Crystal, Symmetry, System, Theory, N(E) within ~0.4 eV of EF [states/eV per atom]
Ba2Ti6O13, C2/m, "Lu-on-Ti substitution (Lu_{Ti}) (site 3 of 3), 1 out of 12", HSE06, 0.113
Ba8Pt2Pd3, C2/m, "neutral Pd-on-Pt antisite, 26-atom cell", optB88-vdW, 0.515